MoSTe (space group R3m, no. 160) by r2SCAN+D3(BJ) => hole eff. mass (directional harmonic avg.) 0.895 m0
3R-GaSe by LDA => hole eff. mass (directional harmonic avg.) 0.210 m0 [expt.: GaSe (phase not stated): hole mass = 0.5 m_e (density-of-states, approximate value, p-type, Hall constant)]
Sn5SiC6 (space group P31m) by PBE+D3 => hole eff. mass (directional harmonic avg.) 0.361 m0
In$_{3}$Al$_{2}$GaSe$_{6}$, two-dimensional crystal by PBE+rVV10L => hole eff. mass (directional harmonic avg.) 2.866 m0
Sn$_{2}$BiSb$_{3}$Te$_{8}$ (space group Pm, no. 6), two-dimensional crystal, 1 layer by r2SCAN+rVV10 => hole eff. mass (directional harmonic avg.) 0.164 m0
GaAl$_{3}$Sb$_{2}$As$_{2}$ (space group Amm2, no. 38) by r2SCAN+D3(BJ) => hole eff. mass (directional harmonic avg.) 0.184 m0
Ti4SnGeO12 (space group C222) by r2SCAN (remark: doubtful) => hole eff. mass (directional harmonic avg.) 2.829 m0
Bi3GaO6 (space group R3) by PBE+D3(BJ) (remark: doubtful) => hole eff. mass (directional harmonic avg.) 1.117 m0